DFT results

trigonal ordered Sn0.375Si0.125Ge0.5 [P3m1], (11-20) in-plane biaxial strain of -3.6%, no out-of-plane cell relaxation | DFT-PBEsol | average nearest-neighbor distance 2.463 Å | distance from tin to the closest atom in its first coordination shell 2.546 Å | longest Sn–neighbour distance in the first coordination sphere 2.739 Å